Computed values

## ordered Ta0.5Nb0.5C (R-3m)
r2SCAN meta-GGA results
logarithmic mean energy of the phonons that couple in r2SCAN: 22.9 meV
London penetration depth without defects in r2SCAN: 38 nm
coherence length without defects in r2SCAN: 45 nm
spread of the superconducting gap over the Fermi surface in r2SCAN: 28 %
product of λ and the phonons' mean square energy in r2SCAN: 1257 meV²
depairing current density without defects: 158 MA/cm²

## ScNi2Ge (Fm-3m)
r2SCAN meta-GGA results
logarithmic mean energy of the phonons that couple in r2SCAN: 7.0 meV
London penetration depth without defects: 74 nm
coherence length without defects in r2SCAN: 31 nm
spread of the superconducting gap over the Fermi surface in r2SCAN: 36 %
product of λ and the phonons' mean square energy in r2SCAN: 120 meV²

## InNb2Ti2 (I4/mmm)
r2SCAN meta-GGA results
logarithmic mean energy of the phonons that couple in r2SCAN: 16.6 meV
London penetration depth without defects in r2SCAN: 55 nm
coherence length without defects in r2SCAN: 132 nm
spread of the superconducting gap over the Fermi surface in r2SCAN: 65 %
product of λ and the phonons' mean square energy in r2SCAN: 226 meV²

## Ti6ScB4N5 (R3m)
r2SCAN meta-GGA results
logarithmic mean energy of the phonons that couple in r2SCAN: 36.9 meV
London penetration depth without defects in r2SCAN: 71 nm
coherence length without defects in r2SCAN: 136 nm
spread of the superconducting gap over the Fermi surface in r2SCAN: 49 %
product of λ and the phonons' mean square energy in r2SCAN: 1014 meV²